GGA-PBEsol gives the (100) surface of RuCo2Ni3Al6 (space group P2/m) (18.1 Å film) a work function of 4.90 eV. HSE gives the (100) surface of InGa2N2As (space group Imm2) (6.9 Å film) (remark: doubtful) an electron affinity of 4.27 eV. PET-OMat-S+D3(BJ) (machine-learned potential) gives Ga2TeSe (space group P3m1) (remark: without LO-TO splitting) a top optical phonon of 285 cm-1. GGA-PBEsol gives Ru3IrCo3 (space group P3m1) a density of states within about 0.4 eV of the Fermi level of 1.070 states/eV per atom, a spin polarisation near the Fermi level of -10.11 % and a largest spin moment on one atom of 1.729 μB. GGA-PBEsol gives Ba2Ca3Ag2 (space group C2/m) a density of states within about 0.2 eV of the Fermi level of 0.919 states/eV per atom, a shear modulus (Hill average) of 8.52 GPa, a Young's modulus (Hill average) of 22.51 GPa, a Poisson's ratio (Hill average) of 0.320, a longitudinal speed of sound in a polycrystal of 2.838 km/s and a transverse speed of sound in a polycrystal of 1.459 km/s. optB88-vdW gives the (10-11) surface of Ni3Cu2 (space group R-3m) (6.4 Å film) a net moment of 0.35 μB/atom. HISS predicts that Nb4B7C (space group P-6m2) has a density of states within about 0.4 eV of the Fermi level of 0.146 states/eV per atom. r2SCAN+D3(BJ) gives a neutral vacancy on the O sublattice (site 4 of 4) in TiSi3O8 (space group P3) (36-atom cell, from the pure elements) (remark: doubtful: the cell isn't fully relaxed) a defect formation energy of 5.66 eV. GGA-PBEsol gives Hf3Fe2In (space group P4/mmm) a lattice constant a of 3.042 Å and a lattice constant c of 11.06 Å. DFT-LDA gives Se-site S (next to 3 Cd and 1 Mg) in MgCd6ZnSe8 (space group P-42m) (1 in 16) (remark: doubtful: it includes the strain energy of another functional's geometry) a substitution energy of -0.32 eV. BEEF-vdW predicts that In-site Cd in InGa2N3 (space group Pmn21) (1 in 4) (remark: doubtful: the moment doesn't fit the electron count, so bands are partly filled on this k-mesh) has a net spin moment of the cell of 0.551 μB and a largest spin moment on one atom of 0.121 μB. sX-LDA predicts that ZrTe (space group P4/nmm) has a computed band gap of 0.00 eV. GGA-PBEsol predicts that La2ScZn (space group P4mm) has a lowest optical phonon at the zone centre (negative if imaginary) of 65.39 cm⁻¹. HSE predicts that a neutral O interstitial in Cd5S3Se2 (space group Imm2) (30-atom cell) has a computed widest gap near the Fermi level of 1.653 eV and a computed gap between filled and empty levels of 1.653 eV. GGA-PBEsol predicts that Mg3Y3IrPt2 (space group P-62m) has an energy of formation of -0.81 eV/atom. r²SCAN gives a neutral vacancy on the In sublattice (site 3 of 8) in In8P4As3Sb (space group Cm) (32-atom cell, from the pure elements) (remark: doubtful) a defect formation energy of 4.26 eV. PET-OMAD-S (machine-learned potential) gives CaPd2GaGe (space group P4/nmm) a bulk modulus of 91 GPa. DFT-LDA gives a neutral interstitial Li atom in AuGa5Te8 (space group P-42m) (28-atom cell) a computed gap between filled and empty levels of 0.000 eV. GGA-PBEsol predicts that TiCu3AgAl (space group Amm2) has an energy of formation of -0.15 eV/atom. BEEF-vdW gives the (010) surface of Sr2IrAuIn4 (space group Amm2) (11.2 Å film) (remark: doubtful: it includes the strain energy of another functional's geometry) a surface energy of 0.80 J/m2. HSE predicts that Sr4ZnHg3O8 (space group R-3m) has a computed band gap of 3.90 eV. GGA-PBEsol predicts that LuSc3Nb4Si4 (space group I4mm) (remark: doubtful: the cell and its end members may not have kept one structure) has an energy of mixing from ScNbSi and LuNbSi in the P4/nmm structure of 3.093 meV/atom. HSE gives the (010) surface of HfCo6Ga5 (space group Cmmm) (6.1 Å film) a density of states within about 0.2 eV of the Fermi level of 0.268 states/eV per atom, a spin polarisation near the Fermi level of 27.02 % and a largest spin moment on one atom of 1.819 μB. GGA-PBEsol gives BaIrNiZn (space group R3m) a volume of 21.2 Å³/atom.